Computed values

HSE06 hybrid DFT predicts that near-interfacial oxygen vacancy in the Si4O5N2/Si(001) system (4.7 Å into the amorphous Si4O5N2 from interface 1, total charge 0, reaction: among the atoms of Si-Si + H2O, a step that breaks O-H and forms Si-H) (remark: one path at one site in one model; a more direct path may be much lower; may include a change elsewhere in the stack; not checked against measurements) has an energy of the transition state relative to the neutral site alone and H2O in the gas of 0.27 eV.
r²SCAN+rVV10 gives regular hafnium-oxygen bond near the interface of amorphous HfO2 on amorphous InGa3Zn2O8 (3.0 Å into the amorphous HfO2 from interface 1, total charge 0, reaction: Hf-O + H2O → Hf-OH + H-O) (remark: one path at one site in one model; a route with other bond changes is lower; may include a change elsewhere in the stack; not checked against measurements) an energy of the transition state relative to the neutral site alone and H2O in the gas of 0.90 eV.
RPBE predicts that a regular As-As bond near the interface of Al2O3 on As-terminated In0.5Ga0.5As(001) (1.2 Å into the In0.5Ga0.5As from interface 1, the upper As-terminated (001) face of In0.5Ga0.5As against Al2O3, total charge 0, reaction: among the atoms of As-As + H2O, a step that breaks As-Al and O-H and forms As-H) (remark: one path at one site in one model; a more direct path may be much lower; not checked against measurements) has an energy of the transition state relative to the neutral site alone and H2O in the gas of 1.02 eV.